First-principles data

Task: estimate the DFT-HSE06 result for AlYSiTe (P3m1, no. 156).
Answer: computed E_g^dir 1.27 eV and computed band gap in the presence of spin-orbit coupling 0.15 eV

Task: estimate the DFT-PBEsol result for GaFeHfH(001) surface (P4/nmm, no. 129).
Answer: electron work function 4.13 eV

Task: estimate the DFT-HSE06 result for MoPO4·H2O (C2/c, no. 15).
Answer: computed E_g^dir 3.65 eV and computed band gap in the presence of spin-orbit coupling 3.54 eV

Task: estimate the DFT-r2SCAN result for TiMn2Si (Fm-3m, no. 225).
Answer: shear elastic modulus 105 GPa and elastic modulus 272 GPa